We ran HSE06 on r2SCAN geometries on the metal with the most spin at an O vacancy (charge +1) in amorphous In-Ga-Zn oxide (In:Ga:Zn = 1:1:2) (remark: not checked against measurements; a learned potential made the glass; this method's Ga and In couplings were 30 to 70% too small in two measured radicals; the isotropic part lacks core polarization; such forms are almost never the stable ones; some sites may ionize in a larger cell) and found that its isotropic ¹¹⁵In hyperfine coupling (mean over 15 sites where that is In) is 3374 MHz, its ¹¹⁵In isotropic hyperfine parameter a_iso (lower end of the range over 15 sites where that metal is In) is 1399 MHz, its maximum isotropic ¹¹⁵In hyperfine coupling constant among 15 sites where that atom is In is 5428 MHz, its scatter (1σ) of the isotropic ¹¹⁵In hyperfine coupling (over 15 sites where that is In) is 1241 MHz, its isotropic ¹¹⁵In hyperfine coupling (mean over the 9 sites where it's bonded to 4 O) is 3510 MHz and its isotropic ¹¹⁵In hyperfine coupling (mean over the 3 sites where it's bonded to 5 O) is 1945 MHz.
We ran DFT (r2SCAN) on V_O with added H near the a-SiO2/a-InGaZnO4 interface (model 2) (at a depth of 6.6 Å in amorphous InGaZnO4 from interface 1) (remark: one site in one model; the passivant doesn't stay bonded at the defect; not checked against measurements) and found that its E_bind of H (isolated-atom reference, positive = stable against loss of the atom), same charge +1 with and without the atom is 3.81 eV.
When the gas-phase reaction TePh2 → TePh + Ph is calculated with a collision-limit estimate on PBE0-D3(BJ) (remark: not checked against measurements), the upper bound on log10(k∞/s⁻¹) at 200 °C is -9.7, the upper bound on log10(k∞/s⁻¹) at 300 °C is -4.7 and the upper bound on log10(k∞/s⁻¹) at 400 °C is -1.1.
We ran PBE0-D3(BJ)//ωB97X-D3(BJ) on the gas-phase dissociative ionization e⁻ + CrO2Br → CrO2⁺ + Br + 2 e⁻ (remark: not checked against measurements) and found that its E_th (thermochemical, 0 K) is 12.83 eV.
We ran r2SCAN-D4//ωB97X-D3(BJ) on the gas-phase dissociative electron attachment e⁻ + SiF(NMe2)2 → SiF(NMe2) + NMe2⁻ (remark: not checked against measurements) and found that its E_th (thermochemical, 0 K) is 1.53 eV.
When the reaction O-H* + HfCp2Me2 → O-Hf(C5H5)2Me* + CH4 (HfCp2Me2 = bis(cyclopentadienyl)dimethylhafnium) at a full inhibitor layer of trimethoxy(propyl)silane (bound by Si(nPr)(OMe)3 + H* → SiC5H13O2* + CH4O; 2.5 per nm²) on amorphous HfO2 with 6.7 OH per nm² (1.19 nm² cell) is calculated with HSE06-D3(BJ)//r2SCAN+rVV10 (remark: not checked against measurements; from a constrained structure, not a true saddle; one patch of a glass that a learned potential made), the apparent activation energy relative to the separated reactants is 3.04 eV, the E_a from the adsorbed state is 3.77 eV and the ΔE_TS, inhibited minus uninhibited surface, each at its best site is 3.52 eV.
We ran transition-state theory on PBE0-D3(BJ)//ωB97M-V on the gas-phase reaction Mo(OtBu)4 → Mo(OH)(OtBu)3 + Me2C=CH2 (remark: not checked against measurements; the functionals disagree widely; a ground state's spin is unsure; the products need a change of spin) and found that its common logarithm of the unimolecular rate coefficient in the high-pressure limit (s⁻¹), 200 °C is -9.8, its common logarithm of the unimolecular rate coefficient in the high-pressure limit (s⁻¹), 300 °C is -5.6 and its common logarithm of the unimolecular rate coefficient in the high-pressure limit (s⁻¹), 400 °C is -2.7.
When wurtzite-structure AlN containing 16.7 at.% magnesium and 16.7 at.% zirconium relative to total cations ((0001) film, +1% biaxial strain, one Al32Mg8Zr8N48 SQS, single-domain) is calculated with DFT (LDA) (remark: not checked against measurements), the e33 is 2.99 C/m², the e31 is -0.75 C/m², the e15 is -0.27 C/m² and the thin-film piezoelectric stress constant e31,f (clamped) is -2.74 C/m².
We ran r2SCAN with semicore states on an O atom (bonded to 1 In and 2 Zn at 1.92 to 2.05 Å) in amorphous In-Ga-Zn oxide (In:Ga:Zn = 1:3:2) (defect-free, quenched sample 7) (remark: such values missed their lab check; a learned potential made the glass) and found that its nuclear quadrupole coupling constant C_Q of ¹⁷O is -3.46 MHz.
We ran ωB97M-V/SMD//B3LYP-D4 on the second transition state in the aqueous cleavage of the Ta-O bond of TaO(OH)2-OTaO(OH)2 (a cluster model of Ta2O5) by HF2⁻ with NH4⁺ (3 further explicit waters, etchant at 1 mol/L, its parts already together, a path on which the metal first binds the new group; at this point: Ta-F forms) and found that its Ta–O(leaving group) Wiberg bond index is 1.09, its IAO charge on the central Ta atom is 2.06 e, its leaving O atom charge (IAO) is -0.79 e and its bond order (Wiberg) of the nascent Ta–F bond is 0.04.
We ran ωB97M(2)//PBE0-D3(BJ) on the gas-phase reaction Hf(NEt2)(OMe)3 → HfH(OMe)3 + EtN=CHMe (remark: not checked against measurements) and found that its enthalpy change of the reaction at 298 K is 167.1 kJ mol⁻¹.
When the etch step (*Si)SiH2(OH) + HF(g) → *SiH + SiH2F(OH)(g) (HF breaking the last Si-Si back bond) on H-terminated Si(111) with one H per top-layer Si atom (1.15 nm² slab cell) is calculated with r2SCAN+rVV10 (remark: this method missed its lab check on barriers), the intrinsic activation energy (relative to the adsorbed reactant) is 1.49 eV, the E_TS relative to the separated reactants is 1.06 eV and the reverse activation barrier relative to the adsorbed products is 2.54 eV.